Calculated properties

We ran GGA-PBE on sodium orthothioborate in C2/c, no. 15 and found that its density ρ is 1.95 g cm⁻³, its signed distance to the hull of all other phases (positive above) is -51 meV atom⁻¹ and its cohesive energy Ec is 3.63 eV/atom. When Ba2HgWO6 in I4/m, no. 87 is calculated with r²SCAN, the density ρ is 8.32 g cm⁻³ and the cohesive energy Ec is 5.36 eV/atom. We ran r2SCAN+rVV10 on CdPdCl6 in R3 and found that its density ρ is 3.68 g cm⁻³, its signed distance to the hull of all other phases (positive above) is -30 meV atom⁻¹ and its cohesive energy Ec is 2.63 eV/atom. We ran GGA-PBE on Li10Be2O7 in P-1, no. 2 and found that its density ρ is 2.09 g cm⁻³, its signed distance to the hull of all other phases (positive above) is 34 meV atom⁻¹ and its cohesive energy Ec is 4.38 eV/atom. When CsLiZnS2 in P222, no. 16 is calculated with r2SCAN+rVV10, the density ρ is 3.91 g cm⁻³, the signed distance to the hull of all other phases (positive above) is -47 meV atom⁻¹ and the cohesive energy Ec is 3.41 eV/atom. When Ca6Bi2O9 in P2, no. 3 is calculated with r²SCAN, the density ρ is 5.03 g cm⁻³, the signed distance to the hull of all other phases (positive above) is 70 meV atom⁻¹ and the cohesive energy Ec is 5.10 eV/atom. When Os2O5 in C2/c is calculated with r²SCAN, the density ρ is 10.05 g cm⁻³, the signed distance to the hull of all other phases (positive above) is -37 meV atom⁻¹ and the cohesive energy Ec is 5.44 eV/atom. We ran r²SCAN on Cu3Si in Pm-3m and found that its density ρ is 7.81 g cm⁻³, its cohesive energy Ec is 4.13 eV/atom and its total DOS at the Fermi energy is 0.269 per eV per atom. When LiMnP in P4/nmm, no. 129 is calculated with r2SCAN+rVV10, the density ρ is 3.19 g cm⁻³ and the cohesive energy Ec is 3.44 eV/atom. Measurements on it find a density of 3.05 g/cm³ (LiMnP type, measured density). When RbMgH3 in Pm-3m is calculated with r²SCAN, the density ρ is 2.72 g cm⁻³, the signed distance to the hull of all other phases (positive above) is 8 meV atom⁻¹ and the cohesive energy Ec is 2.22 eV/atom. We ran r²SCAN on V3Cr2B12 in P6/mmm, no. 191 and found that its density ρ is 4.79 g cm⁻³, its signed distance to the hull of all other phases (positive above) is 22 meV atom⁻¹, its cohesive energy Ec is 6.13 eV/atom and its total DOS at the Fermi energy is 0.25 per eV per atom. When ordered CrTa0.5Nb0.5O4 in Imm2, no. 44 is calculated with r²SCAN, the density ρ is 6.44 g cm⁻³, the signed distance to the hull of all other phases (positive above) is 4 meV atom⁻¹ and the cohesive energy Ec is 6.44 eV/atom.